Formula & Symmetry & System & Theory & Remark & Result \\
\hline
amorphous oxide with a metal composition of In:Ga:Zn = 1:1:2 & - & O atom (bonded to 1 In, 1 Ga and 1 Zn; 2.75 Å from the defect) at interstitial H (charge +1; as a hydroxyl; nearest metals Zn at 2.3 Å, Zn at 2.4 Å, Ga at 2.8 Å, Zn at 3.1 Å and Ga at 3.2 Å) & r2SCAN & such values missed their lab check; a learned potential made the glass & ¹⁷O NMR quadrupolar coupling parameter C_Q 5.67 MHz; electric field gradient asymmetry parameter 0.57 \\
one Si atom replacing C in the vicinity of the SiO2/4H-SiC(1-100) interface & - & 5.6 Å into the 4H-SiC from interface 1, at a site bonded to 4 Si & HSE06 & one site in one model; this method missed its lab check & (+1/0) charge transition level above the VBM of 4H-SiC 0.42 eV; +1/0 defect level measured down from the conduction-band bottom of 4H-SiC 2.72 eV; E_t − E_v (+1/0), a-SiO2 2.58 eV; depth of the (+1/0) defect level below the conduction band edge of amorphous SiO2 4.90 eV \\
reactant complex of the gas-phase ligand exchange TaH3Cp2 + AlH3 → TaH4Cp + AlH2Cp & - & singlet & ωB97X-D3(BJ) & - & entropy difference ΔS vs. free reactants (298 K, 1 bar) -149.6 J/(mol K); Ta–Al bond length (additional bond between the reactants) 3.26 Å; Mayer bond order (MBO) of the additional Ta–Al bond linking the reactants 0.26; H–Al bond length (additional bond between the reactants) 1.76 Å; Mayer bond order (MBO) of the additional H–Al bond linking the reactants 0.32; sum of Hirshfeld atomic charges Σq over the fragment from reactant 1 0.33 e \\
InP & - & In antisite on the P site (InP), charge -1, spin 1/2, about Cs symmetry, nucleus: P with 4 In at 2.54 to 2.61 Å, 4.14 Å from the atom with the most spin, mean of 2 alike & r2SCAN on HSE06 geometries & the isotropic part lacks core polarization & isotropic component of the phosphorus-31 hyperfine tensor 81.3 MHz; anisotropic part of the ³¹P hyperfine tensor, (A∥ − a_iso)/2 15.2 MHz \\
rutile TiO2 supercell (16 formula units) with 1 Y and 1 Sb substituting for Ti atoms & - & lowest arrangement found, stress-free, space group Cm & DD-PBE0 on r2SCAN+rVV10 geometries & not checked against measurements; the rutile cell can't hold a distortion that may lower it & computed band gap E_g 3.1 eV \\
monoclinic ZrO2 & - & vacancy–Cl defect pair (VO–ClO), charge +1, on the O site with 3 Zr at 2.05 to 2.16 Å & r2SCAN & such values missed their lab check & ΔE_B(O 1s) w.r.t. perfect bulk (initial-state approx., 1 atom, 4.8 Å from defect center) 0.50 eV \\
zircon-type HfSiO4 & - & Ti–Si defect pair (TiHf–SiHf), charge +1, spin 1/2, about C1 symmetry, nucleus: O with 2 Si at 1.65 to 1.72 Å, 2.68 Å from the atom with the most spin & DD-PBE0 on HSE06 geometries & - & a_iso(¹⁷O) -6.55 MHz; ¹⁷O anisotropic hfi parameter (A∥ − a)/2 -7.33 MHz; ¹⁷O quadrupole coupling constant -7.07 MHz; Voronoi spin population of the atom 0.038 electrons \\
Sb2Te3 & - & recoiling Te atom, tetradymite structure, bonded to 3 Sb, 140-atom cell at 0 K, at r2SCAN+rVV10's lattice, kicked along [-1 0.34 0.66 -0.45], 100° from pointing at a bonded neighbour, on a line that passes 1.7 Å from the Te atom 3.5 Å ahead, one trajectory after a recoil of 17.2 eV & r2SCAN molecular dynamics & - & instantaneous KE of the primary recoil (t = 77.66 fs) 3.55 eV; instantaneous KE of the primary recoil (t = 116.51 fs) 0.02 eV; instantaneous KE of the primary recoil (t = 176.63 fs) 0.02 eV; instantaneous KE of the primary recoil (t = 266.63 fs) 0.28 eV; instantaneous KE of the primary recoil (t = 394.13 fs) 0.75 eV; instantaneous KE of the primary recoil (t = 589.13 fs) 0.20 eV \\
Re & P63/mmc & free-standing 0.72 nm thick (10-10) film, 6 atomic layers, both faces Re-terminated and cut 0.80 Å above the next layer & PBEsol on rescaled r2SCAN geometries & not checked against measurements & formation energy per atom relative to the parent bulk crystal at 0 K 0.843 eV per atom; effective surface energy γ_eff at 0 K (excess energy per nominal area) 3.31 J/m^2 \\
a shorted capacitor of polar (Pca21) Hf0.5Zr0.5O2 (001) between Ta(110) electrodes & - & 8 cation planes thick, ordered alloy, bcc Ta strained to fit the film, abrupt single-domain model, polarization counted from cubic fluorite, polarized from bottom to top, with one O moved from the film's outermost layer into the electrode at the top interface, one per 79 Å², neutral cell, planes counted from the interface that the polarization points away from & r2SCAN+rVV10 & not checked against measurements & DOS(E_F) of cation plane 1 0.14 per eV per cation; DOS(E_F) of cation plane 2 0.0091 per eV per cation; DOS(E_F) of cation plane 3 0.00057 per eV per cation; DOS(E_F) of cation plane 4 5.7e-05 per eV per cation; DOS(E_F) of cation plane 5 0.00010 per eV per cation; DOS(E_F) of cation plane 6 0.0013 per eV per cation \\
rhombohedral LaAlO3 & - & vacancy–Hf defect pair (VO–HfAl), charge +1 & r2SCAN & such values missed their lab check & initial-state O 1s core-level shift (CLS) in binding energy vs. pristine bulk, mean over 4 atoms 2.2 Å from the defect centre 0.61 eV; ΔE_B(O 1s) w.r.t. perfect bulk (initial-state approx., 1 atom, 3.0 Å from defect center) 0.60 eV; initial-state O 1s core-level shift (CLS) in binding energy vs. pristine bulk, mean over 2 atoms 3.3 Å from the defect centre 0.23 eV; initial-state O 1s core-level shift (CLS) in binding energy vs. pristine bulk, mean over 2 atoms 3.4 Å from the defect centre 0.23 eV \\
oxygen interstitial (O_i) in amorphous In2O3 & - & mean over sites, Fermi level at the conduction band minimum, against ½O2 & HSE06 (relaxed in HSE06) & a learned potential made the glass; not checked against measurements, and a related check on crystals missed & formation energy of the defect in the -1 charge state 0.58 eV; formation energy of the defect in the -2 charge state -0.37 eV \\
elementary step AlH2F* + * → AlH2* + F* on NiAl(100) with Al termination & - & - & optB88-vdW//rev-vdW-DF2 & this method puts whole depositions too far uphill & energy of reaction with all species adsorbed separately -0.15 eV \\
Si2H6* → 2 SiH3* on F-precovered Mo(110) (7.1 F/nm²) & - & 1.12 nm² cell & RPBE//rev-vdW-DF2 & not checked against measurements; the layer rearranges into a higher form than its reference, and a lower one may exist; an adsorbate has partly split; an adsorbed state may be short-lived; it may split as it lands & energy of reaction with all species adsorbed separately 0.48 eV \\
SiO2/GaN structure with polar interfaces & - & O vacancy (charge +2; 2.5 Å into the amorphous SiO2 from the interface at the Ga face (0001) of GaN; nearest its centre are Si at 2.1 Å, O at 2.3 Å and O at 2.4 Å) in a stack & PBEsol on HSE06 geometries & atoms' shifts narrowly missed their lab check; one small model of the interface; a bond of the stack has broken; this charge may be bound only by the small cell & initial-state O 1s BE shift due to the defect for the atom with the lower of 2 distinct values 2.7 Å from its center 0.92 eV; defect-induced O 1s BE shift without final-state effects (one atom 2.7 Å from the defect center, higher signed value of the 2 site types there) 2.19 eV; defect-induced O 1s BE shift in the initial-state approximation (one atom, 3.0 Å from the defect center) 1.01 eV; defect-induced Si 2p BE shift in the initial-state approximation (one atom, 3.4 Å from the defect center) 1.20 eV; defect-induced O 1s BE shift in the initial-state approximation (one atom, 3.5 Å from the defect center) 0.80 eV; defect-induced Si 2p BE shift in the initial-state approximation (one atom, 3.5 Å from the defect center) 1.02 eV \\
gaseous BH(OH2) & - & name: aquahydridoboron & binary-encounter-Bethe (BEB) theory on G0W0 levels//ωB97X-D3(BJ) & this method missed its lab check; a structure keeps a stray imaginary mode & total electron ionization (EI) cross-section maximum 6.08 Å² \\
adsorbate-free GaN(10-10) & - & ordered monolayer of the phosphonic acid C12H24F3O3P (R-PO(OH)2 → RPO3H* + H*, R = 12,12,12-trifluorododecyl, H* on a surface anion) & rev-vdW-DF2 & this kind of calculation missed its lab check; at one density or more, protons moved, so the layer isn't quite the equation's product & packing density with the lowest energy per molecule among 2.43, 3.04 and 4.06 3.04 molecules/nm² \\
pristine copper (111) substrate & - & C atom (in a molecule with no bond to the surface; bonded to 2 H, N and C; one of 3 alike) of intact adsorbed NEt3, coverage 1.14 per nm² & r2SCAN on r2SCAN+rVV10 geometries & - & ground-state partial charge on C from Bader analysis 0.38 e \\
polar orthorhombic (Pca21) ZrO2 with uncompensated vacancies on 3.12% of the O sites & - & (111) film at +2% biaxial strain, Zr32O62 cell, uniform polarization reversal with oxygen crossing the cation planes, through Pbcm & r2SCAN & the same calculation in r2SCAN+rVV10 missed its lab check; real films switch at far lower fields & intrinsic coercive field for forward switching, from the steepest slope of the energy path 15.0 MV/cm; intrinsic coercive field for backward switching, from the steepest slope of the energy path 14.6 MV/cm \\
gaseous IrCp(NCMe) & - & name: (acetonitrile)(cyclopentadienyl)iridium & ωB97M-V//ωB97X-D3(BJ) & not checked against measurements & vertical ionization energy 7.74 eV; adiabatic ionization potential with rearrangement of the cation 6.78 eV; EA (vertical) 0.21 eV; anion vertical detachment energy 0.84 eV \\
interstitial H near the interface of orthorhombic Hf0.5Zr0.5O2(100) on amorphous Al2O3 & - & 0.1 Å into the amorphous Al2O3 from interface 1, bonded to 1 O at charge +1, bonded to 2 Al at charge -1 & HISS & one site in one model; a metastable level in HSE06; the H stays a proton, with its electrons on the stack's own atoms; the same calculation in HSE06 missed its lab check & (+1/0) charge transition level above the VBM of orthorhombic Hf0.5Zr0.5O2 5.85 eV \\
bare W(110) & - & C atom (in C6H5S; bonded to H and 2 C, and to W of the surface; C-C 1.44 to 1.47 Å, C-surface W 2.20 Å; one of 2 alike) of reacted PhSH (split into C6H5S (on W) and H (on W)), coverage 0.88 per nm² & RPBE ΔSCF on r2SCAN+rVV10 geometries & not checked against measurements; other products may be lower & core-level C 1s binding-energy shift (relative to C bonded to H and 2 C in gaseous PhSH, C-C 1.39 Å, the higher in binding energy of 2 such, after adding the adsorbate-free surface's work function) -1.60 eV \\
the gas-phase abstraction Cu(P(CH3)3)(acac) + H → Cu(CH3C(O)CHC(CH2)O)(P(CH3)3) + H2 & - & acac: acetylacetonate & ωB97X-D3(BJ) & - & ΔS_rxn at 298 K and 1 bar 18.2 J/(mol K); ZPE correction to ΔH_rxn -8.8 kJ/mol \\
otherwise H-saturated Ge(001)(2×1) & - & reaction Br* + H* → HBr(g) (recombinative desorption) at the two atoms of one dimer (Ge-Br and Sn-H), 2.56 nm² cell & rev-vdW-DF2//r2SCAN+rVV10 & r2SCAN+rVV10 missed its lab check on barriers; no saddle was found & reaction barrier 1.52 eV \\
the reaction Cu(hfac)(cod)* → Cu(hfac)* + cod* on Al-terminated θ-CuAl2(001) precovered with 3.8 CH3 per nm² & - & 1.83 nm² cell, cod: 1,5-cyclooctadiene, hfac: hexafluoroacetylacetonate & optB88-vdW//rev-vdW-DF2 & the same calculation in rev-vdW-DF2 missed its lab check on clean surfaces' barriers; the saddle has no imaginary mode on a rigid slab; the surface itself rearranges; the search may have missed a lower arrangement of the layer; the clean surface's value is doubtful; further bonds break past the saddle & coverage-induced shift of the transition-state energy from its clean-surface value, both relative to the gas phase -0.24 eV \\
TiAl & P4/mmm & free-standing 1.71 nm diameter [110] nanowire, indices of the four-atom cell, 40 atoms per repeat, as Al20Ti20 & r2SCAN & this method missed its lab check on elements' work functions; magnetic here, unlike the bulk, perhaps spuriously & Φ 4.19 eV \\
wurtzite-structure GaN with 33.3% of its cation sites occupied by Lu & - & (0001) film at 0% biaxial strain, one quasi-random Ga32Lu16N48 cell, lowest unconstrained path found for polarization reversal in 48 formula units & r2SCAN+rVV10 & not checked against measurements & transition-state energy for polarization switching, relative to the initial polar state 74.0 meV per formula unit \\
wurtzite AlN & P63mc & Se on N's site, charge 0, spin 1/2, about Cs symmetry, nucleus: Al with 4 N at 1.88 to 1.92 Å, 3.27 Å from the atom with the most spin & HSE06 & - & ²⁷Al quadrupolar coupling constant -2.72 MHz; asymmetry parameter η 0.48; Voronoi spin population of the atom 0.011 electrons; s-projected spin magnetization within the atom's PAW sphere 0.005 electrons; p contribution to the site's PAW-sphere spin magnetisation 0.003 electrons \\
amorphous indium gallium oxide with an atomic In:Ga ratio of 1:5 & - & H atom (of a hydroxyl; nearest O at 1.040 and 1.42 Å; its O has Ga at 1.87 Å (which has 5 O), In at 2.19 Å (6 O)) at interstitial H (charge +1; as a hydroxyl; nearest metals Ga at 2.3 Å, Ga at 2.5 Å, In at 2.5 Å, Ga at 2.6 Å and Ga at 3.0 Å) & r2SCAN & such values missed their lab check, which had only other elements; a learned potential made the glass & C_Q(²H) 0.117 MHz; electric field gradient asymmetry parameter 0.08 \\
Ta & Im-3m & Mo_Ta at the 71° mixed 1/2⟨111⟩ dislocation, Burgers vector 1/2⟨111⟩, line along ⟨111⟩, glide plane (110), one defect per 8.5 Å of line & PBEsol & - & bulk value of the shortest Mo bond length 2.79 Å; q_Löwdin(Mo), bulk 0.08 e \\
amorphous In-Ga oxide (In:Ga = 1:2) & - & H atom (of a hydroxyl; nearest O at 0.973 and 2.23 Å; its O has Ga at 1.86 Å (which has 5 O), In at 2.28 Å (5 O)) at interstitial H (charge +1; as a hydroxyl; nearest metals Ga at 2.5 Å, In at 2.9 Å, In at 2.9 Å, Ga at 3.0 Å and Ga at 3.2 Å) & r2SCAN & such values missed their lab check, which had only other elements; a learned potential made the glass; the structure isn't a minimum in HSE06 & C_Q(²H) 0.272 MHz; electric field gradient asymmetry parameter 0.06 \\
a-In-W-Zn-O (In:W:Zn = 3:1:2) containing an H_i defect & - & 155-atom sample no. 5, Fermi level at the conduction band minimum, against ½H2 & DD-PBE0 & a learned potential made the glass; the activation energy is too high, to judge by measurements on In-Ga-Zn oxides & ΔE_f(min) + ΔE_m(long-range) for charge state +1 1.03 eV \\